{"compound": "GeLa8S3Te4", "space_group": "R-3m", "method": "r²SCAN+rVV10", "PDOS(EF) of sulfur 3p orbitals per eV per atom of S": 0.039}
{"compound": "Ag8ScZn4", "space_group": "I4/mmm", "method": "r2SCAN", "PDOS(EF) of scandium 3d orbitals per eV per atom of Sc": 1.50, "PDOS(EF) of silver 4d orbitals per eV per atom of Ag": 0.045, "PDOS(EF) of zinc 3d orbitals per eV per atom of Zn": 0.007}
{"compound": "MgPd4Y3", "space_group": "P4/mmm", "method": "r2SCAN", "PDOS(EF) of yttrium 4d orbitals per eV per atom of Y": 0.66, "PDOS(EF) of palladium 4d orbitals per eV per atom of Pd": 0.15}
{"compound": "Fe5Ta", "space_group": "F-43m", "method": "r2SCAN", "PDOS(EF) of tantalum 5d orbitals per eV per atom of Ta": 0.56, "PDOS(EF) of iron 3d orbitals per eV per atom of Fe": 0.46}
{"compound": "CrO9Sr3Ta2", "space_group": "P-3m1", "method": "r²SCAN+U", "PDOS(EF) of strontium 4d orbitals per eV per atom of Sr": 0.029, "PDOS(EF) of chromium 3d orbitals per eV per atom of Cr": 0.29, "PDOS(EF) of tantalum 5d orbitals per eV per atom of Ta": 0.59, "PDOS(EF) of oxygen 2p orbitals per eV per atom of O": 0.027}
{"compound": "C4SbTi6", "space_group": "Cmcm", "method": "r2SCAN", "PDOS(EF) of titanium 3d orbitals per eV per atom of Ti": 0.44, "PDOS(EF) of carbon 2p orbitals per eV per atom of C": 0.049, "PDOS(EF) of antimony 5s orbitals per eV per atom of Sb": 0.004, "PDOS(EF) of antimony 5p orbitals per eV per atom of Sb": 0.14}
{"compound": "MgZnAl2", "space_group": "I-4m2", "method": "r2SCAN", "PDOS(EF) of zinc 3d orbitals per eV per atom of Zn": 0.013, "PDOS(EF) of aluminum 3p orbitals per eV per atom of Al": 0.37}
{"compound": "Ba4SrIn2", "space_group": "R-3m", "method": "r2SCAN", "PDOS(EF) of barium 5d orbitals per eV per atom of Ba": 0.61, "PDOS(EF) of strontium 4d orbitals per eV per atom of Sr": 0.49, "PDOS(EF) of indium 5s orbitals per eV per atom of In": 0.014, "PDOS(EF) of indium 5p orbitals per eV per atom of In": 1.53}
{"compound": "BCo4Y", "space_group": "P6/mmm", "method": "r2SCAN", "PDOS(EF) of yttrium 4d orbitals per eV per atom of Y": 0.30, "PDOS(EF) of cobalt 3d orbitals per eV per atom of Co": 0.62, "PDOS(EF) of boron 2p orbitals per eV per atom of B": 0.25}
{"compound": "AgAs2Sc", "space_group": "P4/nmm", "method": "r2SCAN", "PDOS(EF) of scandium 3d orbitals per eV per atom of Sc": 0.22, "PDOS(EF) of silver 4d orbitals per eV per atom of Ag": 0.053, "PDOS(EF) of arsenic 4s orbitals per eV per atom of As": 0.022, "PDOS(EF) of arsenic 4p orbitals per eV per atom of As": 0.32}
{"compound": "NiTa14", "space_group": "P42/mnm", "method": "r2SCAN", "PDOS(EF) of tantalum 5d orbitals per eV per atom of Ta": 0.74, "PDOS(EF) of nickel 3d orbitals per eV per atom of Ni": 0.60}
{"compound": "Ca6Pt5Au", "space_group": "Immm", "method": "r2SCAN", "PDOS(EF) of calcium 3d orbitals per eV per atom of Ca": 0.094, "PDOS(EF) of platinum 5d orbitals per eV per atom of Pt": 0.074, "PDOS(EF) of gold 5d orbitals per eV per atom of Au": 0.019}
{"compound": "LiMg4PdAu2", "space_group": "R-3m", "method": "r2SCAN", "PDOS(EF) of palladium 4d orbitals per eV per atom of Pd": 0.17, "PDOS(EF) of gold 5d orbitals per eV per atom of Au": 0.045}
{"compound": "Y3Ag2In9", "space_group": "Immm", "method": "r2SCAN", "PDOS(EF) of yttrium 4d orbitals per eV per atom of Y": 0.88, "PDOS(EF) of silver 4d orbitals per eV per atom of Ag": 0.066, "PDOS(EF) of indium 5s orbitals per eV per atom of In": 0.075, "PDOS(EF) of indium 5p orbitals per eV per atom of In": 0.20}
{"compound": "Ba2InMnTe5", "space_group": "Cmc21", "method": "r²SCAN+rVV10", "PDOS(EF) of barium 5d orbitals per eV per atom of Ba": 0.056, "PDOS(EF) of manganese 3d orbitals per eV per atom of Mn": 0.21, "PDOS(EF) of indium 5s orbitals per eV per atom of In": 0.002, "PDOS(EF) of indium 5p orbitals per eV per atom of In": 0.021, "PDOS(EF) of tellurium 5s orbitals per eV per atom of Te": 0.006, "PDOS(EF) of tellurium 5p orbitals per eV per atom of Te": 0.37}
{"compound": "ScMgZn2", "space_group": "Cmcm", "method": "r2SCAN", "PDOS(EF) of scandium 3d orbitals per eV per atom of Sc": 1.06, "PDOS(EF) of zinc 3d orbitals per eV per atom of Zn": 0.010}